{"formula": "NbRh", "sg": "#123", "case": "Mo_{Rh} center, on 1 of 16 sublattice sites", "xc": "PBEsol", "electronic density of states near the Fermi level (within about 0.4 eV) [states/eV per atom]": 0.887}
{"formula": "iron(II) pyrophosphate (Fe2P2O7)", "sg": "#12", "case": "(010) slab, film thickness 12.0 Å", "xc": "optB88-vdW", "electron affinity (EA) [eV]": 4.40}
{"formula": "Ru2Al3", "sg": "#139", "case": "Ti_{Ru} center, on 1 of 10 sublattice sites", "xc": "revTPSS", "electronic density of states near the Fermi level (within about 0.4 eV) [states/eV per atom]": 0.293}
{"formula": "Ga4B4P5TeSb2", "sg": "#1", "case": "near configuration", "xc": "PBEsol", "remark": "doubtful: the reference from which the result counts may be unsound", "energy change ΔE on forming the pair from isolated defects [eV]": 0.192}
{"formula": "AuAsTe", "case": "(010)-oriented film, ≈8-Å-thick layer with the outermost As substituted by Bi, indices in the ordered crystal's lattice basis", "xc": "LDA", "workfunction [eV]": 4.37}
{"formula": "Sn2Ge5Si", "sg": "#8", "case": "Si_{Sn}^{0} center (next to 1 Ge, 2 Si and 1 Sn), 32-atom cell, chemical potentials of the pure elements", "xc": "r2SCAN", "E_f [eV]": -0.14}
{"formula": "Ta3Nb2CrC6", "sg": "P3m1", "case": "neutral Cr-on-Ta antisite (site 2 of 3), 48-atom cell, from the pure elements", "xc": "SevenNet-0 (machine-learned potential)", "E_f [eV]": 1.76}
{"formula": "SnPbGe3Si", "sg": "#8", "xc": "SevenNet-l3i5 (machine-learned potential)", "E_form [eV atom⁻¹]": 0.14}